Measurements on SiSe2 (phase not stated) at ambient pressure find a band gap of 2.4 eV. With revPBE0, we obtain for silicon diselenide (Ibam, No. 72) (at 8 GPa) a theoretical band gap of 2.68 eV.
Calculations on Sc2NiAl8 (P4/mmm) with HSEsol yield a theoretical band gap of 0.00 eV.
With r2SCAN, we obtain for intermetallic LaSc4 (I4/mmm, No. 139) a theoretical band gap of 0.00 eV.
With r2SCAN+D4, we obtain for SO2 (P212121) a theoretical band gap of 2.91 eV.
With HSE06, we obtain for intermetallic AuZn5 (P-62m, No. 189) (-1.5% biaxial strain in the (0001) plane, other dimensions held) a theoretical band gap of 0.00 eV.
With HSE06+D3(BJ), we obtain for silicon ditelluride (Ibam, No. 72) a theoretical band gap of 0.25 eV.
Calculations on Sn2Hg3Se2Te3 (R3m) with r2SCAN+rVV10 yield a theoretical band gap of 0.00 eV.
Calculations on YHf2N3 (P-3m1) (+2% uniaxial strain along [0001], other dimensions held) with WC yield a theoretical band gap of 0.00 eV.
Calculations on AgH4MoNSe4 (I-4, No. 82) (on the lattice of AgH4MoNS4) with HSE06+D3 yield a theoretical band gap of 1.50 eV.
With HSE06, we obtain for SrCaZnTe3 (Cmcm) a theoretical band gap of 2.32 eV.
Calculations on BiSbSTe2 (Cm, No. 8) (+2% uniaxial strain along [010]) with HSE06+D3(BJ) yield a theoretical band gap of 0.69 eV.
With HSE06, we obtain for MgCd4Se5 (I-4) a theoretical band gap of 1.88 eV.
With PBEsol, we obtain for intermetallic YNi4Al (Cmmm, No. 65) a theoretical band gap of 0.00 eV.
Calculations on silver rhodium selenide (AgRhSe2) (R-3m, No. 166) with rSCAN yield a theoretical band gap of 0.00 eV.
With HSE06, we obtain for calcium cadmium zinc telluride (CaCd2Zn2Te5) (R3m, No. 160) (-0.75% uniaxial strain along [0001]) a theoretical band gap of 1.58 eV.
With TASK, we obtain for scandium indium aluminum nitride (Sc2InAlN4) (P4mm, No. 99) a theoretical band gap of 0.94 eV.
With HSE06, we obtain for InGaBP3 (P3m1, No. 156) (-1% uniaxial strain along [0001]) a theoretical band gap of 0.89 eV.
Calculations on Ni7Ge (Fm-3m) (+3.6% biaxial strain in the (001) plane, other dimensions held) with optB88-vdW yield a theoretical band gap of 0.00 eV.
Calculations on AgAsO3 (C2/m) with HSE06 yield a theoretical band gap of 1.96 eV.
Calculations on Ti3Al5 (Pmm2) with r2SCAN yield a theoretical band gap of 0.00 eV.
Calculations on tin silicide (SnSi4) (I-4m2, No. 119) with PBEsol (remark: doubtful: the gap is so narrow that the bands may be crossed or inverted) yield a theoretical band gap of 0.11 eV.
Calculations on TiSi2C3 (P3m1, No. 156) (at 15 GPa) with HSE06 yield a theoretical band gap of 2.02 eV.
Calculations on intermetallic CaCu2Sn2 (C2/m, No. 12) (-0.5% uniaxial strain along [001]) with HSE06 yield a theoretical band gap of 0.00 eV.
With evGW0@r2SCAN, we obtain for cesium tin mercury bromide (Cs2SnHgBr6) (R-3, No. 148) a theoretical band gap of 1.19 eV.